| formula | symmetry | system | theory | remark | result |
|---|---|---|---|---|---|
| MgSc2Au4In | - | (11-20) film, about 12 Å thick ({110} on the underlying cubic axes), with Al for the outermost In | optPBE-vdW | - | density of states within about 0.2 eV of the Fermi level 0.553 states/eV per atom |
| orthorhombic CoNi₃ | Imm2 | (100) surface, 3.7 Å thick film | r²SCAN | doubtful | density of states within about 0.2 eV of the Fermi level 0.913 states/eV per atom; spin polarisation near the Fermi level -68.19 % |
| tetragonal MgZr₃N₄ | I4/mmm | (100) surface, 11.3 Å thick film | vdW-DF3-opt1 | - | density of states within about 0.2 eV of the Fermi level 0.271 states/eV per atom |
| HfTi2Te6 | P-31m | - | LDA | - | density of states within about 0.2 eV of the Fermi level 0.496 states/eV per atom |
| tetragonal RuIr₄Co₃ | P4/mmm | (110) surface, 5.6 Å thick film | N12 | - | density of states within about 0.2 eV of the Fermi level 1.852 states/eV per atom; spin polarisation near the Fermi level -18.76 %; largest spin moment on one atom 1.483 μB |
| Ga3Bi | P63/mmc | (0001) surface, 11.5 Å film | PBEsol | doubtful | density of states within about 0.2 eV of the Fermi level 0.451 states/eV per atom |
| AuAg3 | Cmcm | (001) surface, 9.4 Å film | PBEsol | - | density of states within about 0.2 eV of the Fermi level 0.240 states/eV per atom |
| orthorhombic Ca₂Pd₂Ag | Immm | (100) surface, 4.5 Å thick film | PBEsol | doubtful | density of states within about 0.2 eV of the Fermi level 0.455 states/eV per atom |
| D019 Ti₃In | - | (101̄0) surface, 15.2 Å thick film | PBEsol | - | density of states within about 0.2 eV of the Fermi level 1.253 states/eV per atom |
| tetragonal Nb₆MoRu | I4/mmm | (100) surface, 4.5 Å thick film | HSE06 | - | density of states within about 0.2 eV of the Fermi level 0.876 states/eV per atom |
| monoclinic MoIr₄Cu₃Al₄ | C2 | (100) surface, 12.2 Å thick film | r²SCAN | - | density of states within about 0.2 eV of the Fermi level 0.522 states/eV per atom |
| tetragonal Ta₅Mo₂ | I4/mmm | (101) surface, 9.6 Å thick film | r²SCAN+SOC | - | density of states within about 0.2 eV of the Fermi level 0.823 states/eV per atom |